Simulation summary

At the rev-vdW-DF2 level, CCHCHCC adsorbed on the Mo(110) surface shows a q<sub>ads</sub> (Bader) of -2.11 e, a work function change upon adsorption at one adsorbate per 1.12 nm² of -0.27 eV and a highest harmonic wavenumber of the adsorbate of 3046 cm-1. At the DFT-r2SCAN level, Ge on Si's site next to interstitial N in diamond cubic Si (Fd-3m) (charge 0, Cs symmetry, local vibrational mode: the highest of 3 found about its light atoms) (remark: further local modes may be missing) shows a kinetic energy distribution (KED) fraction for the N atom in the defect of 0.77, a kinetic energy fraction of the mode localized on a Si neighbor at 1.73 Å from the defect N of 0.13, a kinetic energy fraction of the mode localized on a Si neighbor at 1.76 Å from the defect N of 0.06, a kinetic energy fraction of the mode localized on a Si neighbor at 1.77 Å from the defect N of 0.04 and an angular deviation from ⟨111⟩ of the motion of the nitrogen atom in the defect of 2 degrees.